DFT results

Within HSE06 hybrid DFT, a V_O + NH complex near the a-SiO₂/a-InGaZnO₄ interface (d_int = 1.3 Å (in a-InGaZnO₄, from interface #1)) (remark: one site in one model; shallow levels aren't counted; the passivant doesn't stay bonded at the defect; the defect moves or rebonds away from this site; a more oxidized form may be more stable) is found to have a thermodynamically stable charge state with E_F at the valence band maximum of amorphous InGaZnO₄ of 6 e.